Simulation summary

Formula & Symmetry & Functional & Remark & Enthalpy of formation [eV per atom] \\
\hline
GeSc$_{4}$Te$_{7}$ & P-3m1 & rVV10 & - & -0.96 \\
BiVO$_{4}$ & Cmmm & r²SCAN & doubtful: it includes the strain energy of another functional's geometry & -1.79 \\
RuFe$_{2}$Pt & P4/mmm & PBEsol & - & -0.02 \\
ordered Hf$_{0.25}$Zr$_{0.75}$S$_{2}$ & P-4m2 & MACE-MPA-0 (machine-learned potential) & - & -1.31 \\